Simulation summary

rev-vdW-DF2 predicts that CH3NH2 adsorbed on Ru(0001) has a closest N(ads)–Ru(surf) contact of 2.21 Å, a C–H bond length in the adsorbate of 1.10 Å, a C–N bond length in the adsorbate of 1.48 Å and a N–H bond length in the adsorbate of 1.03 Å.